DFT results

At the optPBE-vdW level, the (101) surface of Cs2TeCl4I2 (space group I4/mmm, No. 139) (slab thickness = 6.3 Å) shows an ionization potential of 6.0 eV.
According to DFT-HSE06, Sr3FeCu2O9 (space group P-3, No. 147) has a density of states within about 0.4 eV of the Fermi level of 0.292 states/eV per atom, a spin polarisation near the Fermi level of 15.29 % and a largest spin moment on one atom of 3.072 μB.
At the vdW-DF level, the point defect Cu_In^0 in InCu3O2 (space group Pccm, No. 49) (24-atom supercell) shows a density of states within about 0.4 eV of the Fermi level of 0.160 states/eV per atom.
According to DFT-r2SCAN, the point defect Si_O in CuO (space group P42/mmc, No. 131) (1/16 substitution) has a density of states within about 0.4 eV of the Fermi level of 0.508 states/eV per atom.